Calculated properties

BeClF (I-4, #82) by r²SCAN => density 1.98 g/cm³, energy above competing phases 24 meV/atom, cohesive energy 4.52 eV/atom
MnK2I6 (P2_1/c, #14) by r²SCAN => net moment 0.3 μB/atom
ZnPd2Zr (Pmmn, #59) by r²SCAN => energy of formation -0.7 eV/atom
LiTiVO4 (P41) by r2SCAN+U => net moment 0.0 μB/atom
NiZnKF7 (Imma, #74) by r²SCAN => net moment 0.0 μB/atom
RhTe (R-3m, #166) by r2SCAN+rVV10 => energy of formation -0.2 eV/atom
alpha-Na3SbS4 by r²SCAN => density 2.84 g/cm³, energy above competing phases -20 meV/atom, cohesive energy 3.14 eV/atom
Fe2KP2 (I4/mmm, #139) by r²SCAN => energy of formation -0.5 eV/atom
Ir8Os3Lu5B2 (Amm2, #38) by r²SCAN => net moment 0.0 μB/atom
NiNaIO6 (P312, #149) by r2SCAN+U => net moment 0.0 μB/atom
V2OsO6 (P2_1, #4) by r²SCAN => volume 10 Å³/atom
Pd4MgAs2 (P4_2/mnm, #136) by r²SCAN => net moment 0.0 μB/atom
α-V2Cu3O8 (P-1, #2), element: Li by r²SCAN => mean binding energy of Li in the voids 2.98 eV per atom, mean voltage on filling with Li 2.98 V, swelling on filling with Li 10.5 %, Li atoms taken up per formula unit 2, energy above rivals once filled with Li 17 meV per atom
HgCsCl3 (Pmm2, #25) by HSE06 => net moment 0.0 μB/atom
MoNaO3 (Pnma, #62) by r2SCAN, from the Fermi surface => mean plasma frequency 5.18 eV
MnAgF3 (R-3, #148) by r2SCAN+U => volume 15 Å³/atom
Rh2SrGeAs (I4mm, #107) by PBEsol => volume 19 Å³/atom
MnAs8Te (Cmc21), transition: Néel by r2SCAN fit to orders, Monte Carlo => Néel temperature by the fit to orders 280 K
AlRbSe2 (C2/c, #15) by HSE06 => calculated band gap 3.7 eV
SrZnAl2Ge (I4mm) by r²SCAN => volume 21 Å³/atom
SmVO4 (P6222), temperature: 1200 by PET-OMat corrected by r2SCAN, by classical dynamics => mean linear thermal expansion from 300 K to 1200 K in dynamics under a potential corrected by DFT 4.6 10⁻⁶/K
AuHfSc (F-43m, #216) by PBE => energy of formation -0.2 eV/atom
N2S3As2F12 (P1, #1) by r2SCAN+D4 => volume 14 Å³/atom
BaAgCuS2 (I-4m2) by r²SCAN => volume 21 Å³/atom